DFT results

Formula  Symmetry  Case  measured  Theory  Remark  Result
SnSeS4  P2/m  at 4 GPa  -  HSE06  -  calculated band-gap energy 1.43 eV
tetragonal CrAu5  P4/mmm  -  -  AM05  not the ground state  magnetization M 0.62 μB per atom
rhombohedral tin(IV) sulfide  R-3m  -  a = 3.64, c = 53 Å (rhombohedral R-3m); SnS2 (P-3m1): density 4.5 g/cm³ (288 to 298 K)  r2SCAN+D3(BJ)  -  a 3.659 angstrom; lattice parameter c 53.60 angstrom; calculated density 4.396 g cm⁻³; average nearest-neighbor distance ⟨dNN⟩ 2.569 angstrom; minimum first-shell distance around S 2.569 angstrom; distance from sulfur to the furthest atom in its first coordination sphere 2.569 angstrom
rhombohedral SnZn4SSe4  R3m  -  -  MACE-MPA-0 (machine-learned potential)  without LO-TO splitting  highest phonon wavenumber at q = 0 (without LO–TO splitting) 282 cm⁻¹
cubic SrCaAuSb  F-43m  +1.5% strain along the [100] axis, no transverse cell relaxation  -  HSE06  without LO-TO splitting  highest phonon wavenumber at q = 0 (without LO–TO splitting) 148 cm⁻¹
orthorhombic WPt  Pmma  -  -  r²SCAN  doubtful: the average over energy may be far from the value at the Fermi level itself, and can even change the other way  mean density of states in a window of roughly ±0.2 eV centred on EF 0.589 states/eV per atom
GaAlN2  P4/nmm  +3% shear strain between [110] and [001]  -  r²SCAN  without LO-TO splitting  highest phonon wavenumber at q = 0 (without LO–TO splitting) 752 cm⁻¹
tetragonal Mg2CdZnTe4  P-4m2  -  -  LDA+U  -  bulk elastic modulus 44 GPa
ScNbO4  I41/a  -  -  HSE06  -  calculated density 5.141 g cm⁻³; average nearest-neighbor distance ⟨dNN⟩ 1.919 angstrom; a 4.985 angstrom; lattice parameter c 10.50 angstrom; mean bond length between the Sc site and its 8 nearest neighbours 2.226 angstrom
BePb3S4  C2/m  -  -  PBEsol  -  formation enthalpy -0.51 eV/atom
orthorhombic WMoSi  Pmmn  -  -  SCAN  -  mean density of states in a window of roughly ±0.2 eV centred on EF 0.410 states/eV per atom
monoclinic Ba2SnPbO6  C2/m  ε_[100] = +1%, uniaxial  -  HSE06  -  calculated smallest valence-to-conduction band gap at the same k-point 1.335 eV; energy relative to the unstrained structure 0.918 meV/atom; σ (uniaxial, tension positive) 1.986 GPa
tetragonal Mg4Mn4Si3Ge  I4mm  +1.5% strain along the [110] axis, no transverse cell relaxation  -  HISS  not the ground state  calculated band-gap energy 0.00 eV
NiGe  Pmmn  -  -  r²SCAN  -  mean density of states in a window of roughly ±0.2 eV centred on EF 0.298 states/eV per atom; average Fermi velocity 6.196 10⁵ m/s
L21 TiCu2Al  -  ε_[110] = -3%, uniaxial  -  HISS  -  calculated band-gap energy 0.00 eV
tetragonal LiBa4AgC2O10  I-42m  -  -  PBEsol  -  V/N 14.1 Å³ per atom